Simulation summary

monoclinic CdSeO4·H2O (space group P2_1/c, no. 14) / r2SCAN meta-GGA / electron DOS mass mde: 0.44 mₑ / electron effective density of states (Nc) at 300 K: 7.2e+18 cm^-3 / spacing of the two lowest CBs: 2.06 eV / effective mass (holes): 3.3 mₑ / density of states effective mass of holes: 3.4 mₑ / effective density of states in the valence band at 300 K: 1.5e+20 cm^-3
HfZr2Pt2 (space group P4/mbm) / r2SCAN meta-GGA / Drude plasma energy ħΩ_p: 2.82 eV / Fermi-surface rms average of vF: 2.30 ×10⁵ m/s / ρ0 × λ: 16.2 ×10⁻¹⁶ Ω m² / minimum plasma frequency: 2.26 eV / maximum plasma frequency: 3.70 eV / ρ × λ (best axis): 10.2 ×10⁻¹⁶ Ω m²
BaYAgSe2S (space group Cmcm) / r2SCAN+rVV10 / effective electron mass in the a direction: 0.39 mₑ / electron effective mass along the b axis: 0.79 mₑ / me*[001]: 0.99 mₑ
K2SrMgBi2 (space group Pmc21) / r2SCAN+rVV10 / energy above the convex hull: 1 meV per atom / cohesive energy: 2.54 eV/atom / density: 4.80 g/cm3 / spin-orbit-corrected formation energy per atom: -0.735 eV/atom